{"formula": "a-InGaZnO4", "case": "Zn atom (bonded to 4 O; 3.48 Å from the defect) at an O vacancy holding one H (charge -1; as H on metal; the missing O was bonded to 1 In and 3 Zn; nearest metals Zn at 1.7 Å, Zn at 1.9 Å, Zn at 2.6 Å, In at 3.1 Å and Ga at 3.3 Å)", "xc": "r2SCAN", "remark": "such values missed their lab check; a learned potential made the glass; metals trap two of the electrons, and in HSE06 such forms are almost never as stable as charge +1", "C_Q(⁶⁷Zn) [MHz]": 19.9, "η (EFG)": 0.26}